Simulation summary

Mg on the Al site next to an interstitial H atom in wurtzite AlN (charge -1, spin 1/2, about Cs symmetry, nucleus: N with 3 Al at 1.84 to 1.87 Å, 1 Mg at 2.04 Å and 1 H at 2.07 Å, 2.07 Å from the atom with the most spin, mean of 2 alike) was studied in DFT-HSE06 (remark: this charge is never the stable one), where its isotropic part of the nitrogen-14 hyperfine tensor equals 19.7 MHz, its ¹⁴N dipolar HFCC A_dip (A∥ = A_iso + 2A_dip) equals 4.92 MHz, its ¹⁴N nuclear quadrupole coupling constant equals -0.70 MHz, its EFG asymmetry (V_xx − V_yy)/V_zz equals 0.65, its Voronoi spin population of the atom equals 0.091 electrons and its local s-channel spin population (PAW-sphere projection) equals 0.008 electrons.